DFT results

amorphous In-Ga-Zn oxide (In:Ga:Zn = 1:3:2), O atom (bonded to 2 Ga and 1 Zn; 2.90 Å from the defect) at interstitial H (charge +1; as a hydroxyl; nearest metals Ga at 2.3 Å, Zn at 2.4 Å, Ga at 3.3 Å, Zn at 3.3 Å and Zn at 3.4 Å) by r2SCAN (remark: such values missed their lab check; a learned potential made the glass) => ¹⁷O C_Q 6.28 MHz, asymmetry parameter of the nuclear quadrupole interaction 0.27
InGaZnO$_4$ (amorphous, low density, 4.75 g/cm³), O atom (neighbours Ga at 1.83 Å (which has 4 O), Ga at 1.93 Å (5 O), Ga at 1.99 Å (5 O); 2.71 Å from the defect) at an O vacancy (charge +2; the missing O was bonded to 1 In and 2 Ga; nearest metals In at 2.0 Å, Ga at 2.7 Å, Ga at 3.0 Å, Ga at 3.2 Å and Ga at 3.7 Å) by r2SCAN (remark: such values missed their lab check; a learned potential made the glass; includes a lasting rearrangement of the glass) => ¹⁷O C_Q 3.72 MHz, asymmetry parameter of the nuclear quadrupole interaction 0.68
amorphous phase of In-Ga-Zn-O with 3:2:1 cation stoichiometry, O atom (bonded to 2 In and 2 Zn; 3.45 Å from the defect) at an O vacancy (charge 0; the missing O was bonded to 2 In, 1 Ga and 1 Zn; nearest metals Zn at 1.7 Å, Ga at 1.7 Å, In at 2.6 Å, In at 3.0 Å and In at 3.7 Å) by LAK on r²SCAN geometries (remark: such values missed their lab check; a learned potential made the glass; the sign means little, as η is near 1) => ¹⁷O C_Q -1.72 MHz
amorphous In-Ga-Zn oxide (In:Ga:Zn = 3:1:2), O atom (bonded to 1 Ga and 3 Zn at 1.97 to 2.03 Å), defect-free, quenched sample 3 by HSE06 on r²SCAN geometries (remark: such values missed their lab check; a learned potential made the glass) => ¹⁷O C_Q -2.70 MHz
amorphous phase of In-Ga-Zn-O with 2:2:1 cation stoichiometry, O atom (bonded to 2 In and 1 Zn; 2.12 Å from the defect) at interstitial H (charge +1; as a hydroxyl; nearest metals Ga at 2.5 Å, Zn at 2.6 Å, In at 2.8 Å, In at 2.8 Å and In at 3.0 Å) by r2SCAN (remark: such values missed their lab check; a learned potential made the glass) => ¹⁷O C_Q 4.44 MHz, asymmetry parameter of the nuclear quadrupole interaction 0.85
amorphous In-Ga-Zn oxide (In:Ga:Zn = 4:1:1), O atom (bonded to 4 In; 3.32 Å from the defect) at an O vacancy holding two H (charge 0; as two H on metals; the missing O was bonded to 4 In; nearest metals In at 2.2 Å, In at 2.2 Å, In at 2.2 Å, In at 2.3 Å and In at 3.7 Å) by r2SCAN (remark: such values missed their lab check; a learned potential made the glass; includes a lasting rearrangement of the glass; the sign means little, as η is near 1) => ¹⁷O C_Q -1.91 MHz, asymmetry parameter of the nuclear quadrupole interaction 0.98
amorphous phase of In-Ga-Zn-O with 4:2:3 cation stoichiometry, O atom (bonded to 1 In, 2 Ga and 1 Zn; to 1 In and 2 Ga without the defect; 3.91 Å from the defect) at interstitial H (charge +1; as a hydroxyl; nearest metals Zn at 2.5 Å, Zn at 2.7 Å, Zn at 2.8 Å, In at 2.9 Å and Ga at 3.6 Å) by HSE06 on r²SCAN geometries (remark: such values missed their lab check; a learned potential made the glass) => ¹⁷O C_Q -4.84 MHz
amorphous In-Ga-Zn oxide (In:Ga:Zn = 10:1:1), O atom (bonded to 4 In; to 3 In without the defect; 2.67 Å from the defect) at an O vacancy holding two H (charge 0; as two H on metals; the missing O was bonded to 4 In; nearest metals In at 2.1 Å, In at 2.2 Å, In at 2.3 Å, In at 2.3 Å and In at 3.4 Å) by LAK on r²SCAN geometries (remark: such values missed their lab check; a learned potential made the glass) => ¹⁷O C_Q 2.45 MHz
amorphous form of In$_2$O$_3$, O atom (bonded to 4 In; 3.10 Å from the defect) at an O vacancy (charge +2; the missing O was bonded to 4 In; nearest metals In at 2.5 Å, In at 2.6 Å, In at 2.6 Å, In at 2.8 Å and In at 3.3 Å) by LAK on r²SCAN geometries (remark: such values missed their lab check; a learned potential made the glass) => ¹⁷O C_Q -1.72 MHz
amorphous phase of In-Ga-Zn-O with 1:1:4 cation stoichiometry, O atom (bonded to 1 In and 3 Zn; 3.47 Å from the defect) at interstitial H (charge -1; as H on metal; nearest metals Zn at 1.6 Å, Zn at 1.8 Å, In at 2.9 Å, Zn at 3.0 Å and In at 3.3 Å) by HSE06 on r²SCAN geometries (remark: such values missed their lab check; a learned potential made the glass; usually not the lowest form at this charge) => ¹⁷O C_Q -4.21 MHz
amorphous In-Ga oxide (In:Ga = 1:5), O atom (bonded to 2 Ga; to 3 Ga without the defect; 2.45 Å from the defect) at interstitial H (charge -1; as H on metal; nearest metals Ga at 1.6 Å, Ga at 2.0 Å, Ga at 2.4 Å, In at 3.1 Å and Ga at 3.2 Å) by HSE06 on r²SCAN geometries (remark: such values missed their lab check; a learned potential made the glass; usually not the lowest form at this charge) => ¹⁷O C_Q -6.55 MHz
amorphous InGaO_x (In/Ga = 3/1), O atom (bonded to 1 In and 2 Ga; 3.86 Å from the defect) at an O vacancy (charge +2; the missing O was bonded to 3 In and 1 Ga; nearest metals In at 2.2 Å, Ga at 2.3 Å, In at 2.3 Å, In at 2.8 Å and Ga at 3.1 Å) by r2SCAN (remark: such values missed their lab check; a learned potential made the glass) => ¹⁷O C_Q 5.56 MHz, asymmetry parameter of the nuclear quadrupole interaction 0.23
amorphous phase of In-Ga-Zn-O with 2:1:1 cation stoichiometry, O atom (bonded to 3 In and 1 Zn; 2.94 Å from the defect) at an O vacancy holding one H (charge -1; as H on metal; the missing O was bonded to 1 In, 1 Ga and 2 Zn; nearest metals In at 1.8 Å, Zn at 2.0 Å, Zn at 2.3 Å, Ga at 2.7 Å and Ga at 3.5 Å) by HSE06 on r²SCAN geometries (remark: such values missed their lab check; a learned potential made the glass; it may ionize in a larger cell; metals trap two of the electrons, and in HSE06 such forms are almost never as stable as charge +1) => ¹⁷O C_Q -2.34 MHz
amorphous phase of In-Ga-Zn-O with 3:1:1 cation stoichiometry, O atom (bonded to 2 In and 1 Ga; 3.73 Å from the defect) at an O vacancy holding one H (charge -1; as H on metal; the missing O was bonded to 3 In and 1 Ga; nearest metals Ga at 1.4 Å, In at 2.0 Å, In at 2.5 Å, In at 3.6 Å and Ga at 3.9 Å) by LAK on r²SCAN geometries (remark: such values missed their lab check; a learned potential made the glass; metals trap two of the electrons, and in HSE06 such forms are almost never as stable as charge +1) => ¹⁷O C_Q 4.91 MHz
amorphous GaZnO_x (Ga/Zn = 5/1), O atom (bonded to 2 Ga and 1 Zn; 3.06 Å from the defect) at an O vacancy holding one H (charge -1; as H on metal; the missing O was bonded to 3 Ga; nearest metals Ga at 1.5 Å, Ga at 1.7 Å, Ga at 1.9 Å, Ga at 3.3 Å and Ga at 3.5 Å) by HSE06 on r²SCAN geometries (remark: such values missed their lab check; a learned potential made the glass; metals trap two of the electrons, and in HSE06 such forms are almost never as stable as charge +1) => ¹⁷O C_Q 5.39 MHz
amorphous Ga2O3, O atom (bonded to 3 Ga; 2.64 Å from the defect) at interstitial H (charge +1; as a hydroxyl; nearest metals Ga at 2.4 Å, Ga at 2.4 Å, Ga at 2.7 Å, Ga at 2.7 Å and Ga at 2.7 Å) by LAK on r²SCAN geometries (remark: such values missed their lab check; a learned potential made the glass) => ¹⁷O C_Q 4.58 MHz
amorphous Ga-Zn oxide (Ga:Zn = 2:1), O atom (bonded to 3 Ga and 1 Zn; to 2 Ga and 1 Zn without the defect; 3.06 Å from the defect) at an O vacancy holding one H (charge -1; as H on metal; the missing O was bonded to 2 Ga and 2 Zn; nearest metals Ga at 1.1 Å, Ga at 1.7 Å, Zn at 2.5 Å, Ga at 3.2 Å and Zn at 3.4 Å) by LAK on r²SCAN geometries (remark: such values missed their lab check; a learned potential made the glass; metals trap two of the electrons, and in HSE06 such forms are almost never as stable as charge +1; includes a lasting rearrangement of the glass) => ¹⁷O C_Q -2.41 MHz
amorphous phase of In-Ga-Zn-O with 2:3:1 cation stoichiometry, O atom (bonded to 3 In and 1 Zn; 2.80 Å from the defect) at interstitial H (charge +1; as a hydroxyl; nearest metals Ga at 2.4 Å, In at 2.4 Å, Zn at 2.5 Å, Ga at 2.6 Å and Ga at 2.9 Å) by LAK on r²SCAN geometries (remark: such values missed their lab check; a learned potential made the glass) => ¹⁷O C_Q 1.98 MHz
amorphous InZnO_x (In/Zn = 1/5), O atom (bonded to 1 In and 3 Zn; 3.98 Å from the defect) at interstitial H (charge -1; as a hydroxyl; nearest metals Zn at 2.4 Å, Zn at 2.4 Å, Zn at 2.6 Å, Zn at 2.8 Å and Zn at 2.9 Å) by HSE06 on r²SCAN geometries (remark: such values missed their lab check; a learned potential made the glass; it may ionize in a larger cell; metals trap two of the electrons, and in HSE06 such forms are almost never as stable as charge +1; includes a lasting rearrangement of the glass) => ¹⁷O C_Q -1.66 MHz
amorphous phase of In-Ga-Zn-O with 1:2:1 cation stoichiometry, O atom (bonded to 3 Ga; to 3 Ga and 1 Zn without the defect; 3.59 Å from the defect) at an O vacancy holding two H (charge +2; as one H on metal and a hydroxyl; the missing O was bonded to 2 In, 1 Ga and 1 Zn; nearest metals Zn at 2.0 Å, Ga at 2.1 Å, In at 2.5 Å, In at 2.9 Å and Ga at 3.2 Å) by r2SCAN (remark: such values missed their lab check; a learned potential made the glass) => ¹⁷O C_Q 3.78 MHz, asymmetry parameter of the nuclear quadrupole interaction 0.67
amorphous phase of In-Ga-Zn-O with 1:1:2 cation stoichiometry, O atom (bonded to 2 Ga and 1 Zn at 1.82 to 1.91 Å), defect-free, quenched sample 1 by HSE06 on r²SCAN geometries (remark: such values missed their lab check; a learned potential made the glass) => ¹⁷O C_Q 6.17 MHz
amorphous phase of In-Ga-Zn-O with 2:1:2 cation stoichiometry, O atom (bonded to 2 In and 2 Zn; 2.90 Å from the defect) at an O vacancy holding one H (charge +1; as H on metal; the missing O was bonded to 3 In; nearest metals In at 2.1 Å, In at 2.1 Å, In at 2.6 Å, In at 3.3 Å and Zn at 3.5 Å) by HSE06 on r²SCAN geometries (remark: such values missed their lab check; a learned potential made the glass) => ¹⁷O C_Q -2.20 MHz